Computed values

Task: estimate the DFT-LDA result for a neutral gold-on-indium antisite defect (AuIn) (site 2 of 3) in Pd4AuIn3 in P4/mmm, #123 (calculated in a cell of 32 atoms).
Answer: N(E) within ~0.4 eV of E_F 0.374 states/eV per atom

Q: What does HSE06 hybrid DFT give for ordered In0.5Al0.5P0.5Sb0.5 in P3m1, #156?
A: The N(E) within ~0.4 eV of E_F is 0.032 states/eV per atom, the arithmetic mean of the Voigt and Reuss shear moduli is 31.76 GPa, the Young's modulus (Voigt–Reuss–Hill average) is 80.81 GPa, the elastic stiffness coefficient c11 is 101.1 GPa, the elastic stiffness coefficient c12 is 37.75 GPa and the elastic stiffness coefficient c13 is 31.24 GPa.

Task: estimate the AM05 result for chromium replacing gallium (CrGa) in L12 Fe3Ga (sublattice concentration 1/8) (remark: doubtful).
Answer: N(E) within ~0.4 eV of E_F 0.757 states/eV per atom, spin polarization near the Fermi level -40.71 %, cell spin magnetic moment 52.53 μ_B and largest local spin magnetic moment μ_spin 2.559 μ_B

Q: What does r2SCAN+rVV10 give for platinum replacing nickel (PtNi) (site 3 of 5) in Ni12AlSi3 in P4/mmm, #123 (x_Pt = 4.17%)?
A: The N(E) within ~0.4 eV of E_F is 0.717 states/eV per atom.

Task: estimate the r2SCAN meta-GGA result for Ca2TaPt3Si4 in C222, #21.
Answer: N(E) within ~0.4 eV of E_F 0.375 states/eV per atom

Q: What does r2SCAN meta-GGA give for ordered ZrPtGa0.5Al0.5 in P-6m2, #187?
A: The N(E) within ~0.4 eV of E_F is 0.632 states/eV per atom.

Task: estimate the r2SCAN meta-GGA result for palladium replacing copper (PdCu) in TbCu4In in F-43m, #216 (sublattice concentration 1/16).
Answer: N(E) within ~0.4 eV of E_F 0.417 states/eV per atom, spin polarization near the Fermi level -19.64 %, cell spin magnetic moment 24.39 μ_B and largest local spin magnetic moment μ_spin 5.860 μ_B

Q: What does r2SCAN+D3(BJ) give for germanium replacing sulfur (GeS) in famatinite Cu3SbS4 (sublattice concentration 1/16)?
A: The N(E) within ~0.4 eV of E_F is 0.292 states/eV per atom.